With transition-state theory on r2SCAN+rVV10 (no better than guessing on published processes), we obtain for the initial uptake of (ethylcyclopentadienyl)(pyrrolyl)ruthenium with no inhibitor on bare ruthenium(0001) versus amorphous Ta2O5, OH coverage 4.7 nm⁻² (P_prec = 10 Pa) (remark: this method missed its lab check on sticking probabilities; first steps on ideal surfaces, not a film's selectivity; one patch of a glass that a learned potential made; the slab has a lower form; this approach missed its lab check on selectivity; uptake on Ru(0001) may be too high; uptake on Ta2O5 may be too high) a log10 of the uptake rate on Ru(0001) over that on Ta2O5 (150 °C) of 0.0.